Computed values

According to DFT-r2SCAN, 4H-SiC has an average electron effective mass of 0.35 m_0. In the lab, it shows an electron mass of 0.36 m_e (4H, 300 K).